{"compound": "TiSiC2", "space_group": "#160", "system": "-2% biaxial strain in the (0001) plane", "method": "PBEsol", "strain perpendicular to the (0001) plane [%]": 1.075}